DFT results

r²SCAN gives ScAlO3 (P21/m) a rms displacement along one axis at 0 K (Sc) of 0.039 Å, a rms displacement along one axis at 0 K (Al) of 0.042 Å and a rms displacement along one axis at 0 K (O) of 0.053 Å.

r2SCAN+rVV10 predicts that TiP2S8 (P-4n2) (at a temperature of 300 K) has a cubic forces at classical thermal displacements percent of harmonic of 17, a four phonon percent of heat carrying phonons scattering of 10 and a tunnelling percent of conductivity of 19.